Formula  Space group  System  Method  Remark  Lowest phonon scattering resonance frequency (sharp or broad) from phase-shift analysis [THz]
zinc-blende gallium arsenide  -  Gd_Ga center, neutral  r²SCAN + T-matrix  not checked against measurements  1.3
4H-silicon carbide  P63mc, hexagonal  N_i center, 4H polytype, neutral, 1 unpaired electron  PBEsol (partly with r²SCAN force constants) + T-matrix  not checked against measurements; leaves out scattering by the defect's spin or reorientation; from a small supercell, whose images affect the defect strongly  5.4
diamond cubic silicon  -  Zn_i center, neutral  HSE06 (partly with r²SCAN force constants) + T-matrix  not checked against measurements; from a small supercell, whose images affect the defect strongly  2.8
B1 magnesium oxide  -  F_O center, charge +1  HSE06 (partly with r²SCAN force constants) + T-matrix  not checked against measurements; the defect's scattering is probably a little low; a charged defect's resonance can depend on the cell's size  7.6
diamond-cubic germanium  Fd-3m, cubic  Zr_Ge center, neutral, Zr relaxed off the site  PBEsol (partly with r²SCAN force constants) + T-matrix  not checked against measurements; from a small supercell, whose images affect the defect strongly; the host's gap nearly or wholly closes in this functional  1.6
wurtzite aluminum nitride  P63mc, hexagonal  Gd_Al center, neutral  HSE06 (partly with r²SCAN force constants) + T-matrix  not checked against measurements  2.9
zinc-blende boron phosphide  -  Co_i center, charge +1, 2 unpaired electrons  HSE06 (partly with r²SCAN force constants) + T-matrix  not checked against measurements; leaves out scattering by the defect's spin or reorientation; from a small supercell, whose images affect the defect strongly  5.8
c-boron nitride  -  Y_B center, neutral  PBEsol (partly with r²SCAN force constants) + T-matrix  not checked against measurements; from a small supercell, whose images affect the defect strongly  4.5
α-alumina  R-3c, rhombohedral  F_i center, charge +1  r²SCAN + T-matrix  not checked against measurements; the defect's scattering is probably a little low; a charged defect's resonance can depend on the cell's size  4.1
monoclinic zirconia  P21/c, monoclinic  Sb_Zr center, charge +1  r²SCAN + T-matrix  not checked against measurements; the defect's scattering is probably a little low; a charged defect's resonance can depend on the cell's size; the host's anharmonic force constants fit less well than usual  2.3
wurtzite zinc oxide  -  Mg_i center, charge +2  HSE06 (partly with r²SCAN force constants) + T-matrix  not checked against measurements; the defect's scattering is probably a little low; a charged defect's resonance can depend on the cell's size; rough, as an atom is too loosely held to be harmonic  0.57
beta-Ga2O3  C2/m  Ni on Ga's site, octahedral Ga site, charge -1, 2 unpaired electrons  r²SCAN + T-matrix  not checked against measurements; the defect's scattering is probably a little low; a charged defect's resonance can depend on the cell's size; leaves out scattering by the defect's spin or reorientation  5.1
indium gallium zinc oxide  R3m, rhombohedral  Li_i center, ordered model, charge +1  PBEsol (partly with r²SCAN force constants) + T-matrix  not checked against measurements; the defect's scattering is probably a little low; a charged defect's resonance can depend on the cell's size; the real, disordered material conducts heat much less well  3.9
ZnTe  F-43m  vacancy on Zn's site, charge -2  HSE06 (partly with r²SCAN force constants) + T-matrix  not checked against measurements; the defect's scattering is probably a little low; a charged defect's resonance can depend on the cell's size; a lower structure may have been missed; this charge state may not be the stable one  2.4
β-silicon nitride  -  Mg_i center, charge +2  HSE06 (partly with r²SCAN force constants) + T-matrix  not checked against measurements; the defect's scattering is probably a little low; a charged defect's resonance can depend on the cell's size; this method makes the pure crystal's conductivity far too high; rough, as an atom is too loosely held to be harmonic  3.0
zinc-blende aluminum arsenide  -  Ta_Al center, neutral, 2 unpaired electrons  HSE06 (partly with r²SCAN force constants) + T-matrix  not checked against measurements; leaves out scattering by the defect's spin or reorientation  1.8
cubic diamond (carbon)  -  Pd_C center, charge +1, 1 unpaired electron  r²SCAN + T-matrix  not checked against measurements; leaves out scattering by the defect's spin or reorientation; rough, as its spin state depends on the k-points  4.5
zinc-blende InAs  F-43m  Sn on As's site, charge +1, 2 unpaired electrons  r²SCAN + T-matrix  not checked against measurements; the defect's scattering is probably a little low; a charged defect's resonance can depend on the cell's size; leaves out scattering by the defect's spin or reorientation; rough, as its electronic state depends on the k-points; the host's gap nearly or wholly closes in this functional; sensitive to a small gap between the defect's levels  1.4
rutile germanium dioxide  P42/mnm, tetragonal  N_O center, neutral, 1 unpaired electron  PBEsol (partly with r²SCAN force constants) + T-matrix  not checked against measurements; leaves out scattering by the defect's spin or reorientation  10
α-gallium nitride  -  Er_Ga center, neutral  r²SCAN + T-matrix  not checked against measurements  2.6
zinc-blende AlP  F-43m  Ta on Al's site, charge +2  PBEsol (partly with r²SCAN force constants) + T-matrix  not checked against measurements; the defect's scattering is probably a little low; a charged defect's resonance can depend on the cell's size; from a small supercell, whose images affect the defect strongly  2.1
monoclinic HfO2  P21/c  As on O's site, threefold O site, charge +5, As relaxed off the site, like an interstitial beside a vacancy  r²SCAN + T-matrix  not checked against measurements; the defect's scattering is probably a little low; a charged defect's resonance can depend on the cell's size; the host's anharmonic force constants fit less well than usual  1.8
zinc-blende GeSi  F-43m, cubic  Mn_Si center, ordered model, neutral, 3 unpaired electrons  r²SCAN + T-matrix  not checked against measurements; leaves out scattering by the defect's spin or reorientation; rough, as its electronic state depends on the k-points; the real, disordered material conducts heat much less well; sensitive to a small gap between the defect's levels  1.9
wurtzite indium nitride  P63mc, hexagonal  Si_In center, charge +1  PBEsol (partly with r²SCAN force constants) + T-matrix  not checked against measurements; the defect's scattering is probably a little low; a charged defect's resonance can depend on the cell's size; the host's gap nearly or wholly closes in this functional  4.6